Calculated properties

Formula; Symmetry; Theory; Bulk modulus [GPa]
Ba4SnPbBi5; Pm; r2SCAN meta-GGA; 32
orthorhombic VW₅Mo₆; Immm; PET-OMAD-S (machine-learned potential); 269
Ba4TeI4; C2/m; MACE-MPA-0 (machine-learned potential); 11
monoclinic Pd₃Au₃InSb; Pm; MACE-MPA-0 (machine-learned potential); 111
double perovskite La₂FeCoO₆; R3̄; PET-OMat-S+D3(BJ) (machine-learned potential); 165
rhombohedral MgHg₂ZnTe₄; R3m; DFT (PBEsol); 42
RbCaVCl6; P312; PET-OMat-S (machine-learned potential); 14
orthorhombic MgHg₂Te₃; Cmc2₁; MACE-MPA-0 (machine-learned potential); 34
orthorhombic YSc₂N₃; Pmmn; PET-OMAD-S (machine-learned potential); 184
rhombohedral La₂CSe; R3̄m; r2SCAN meta-GGA; 83
tetragonal FeNi₅W₂; I4/mmm; DFT (PBEsol); 277
tetragonal NaAgGa₂Te₄; I4̄; MACE-MPA-0 (machine-learned potential); 28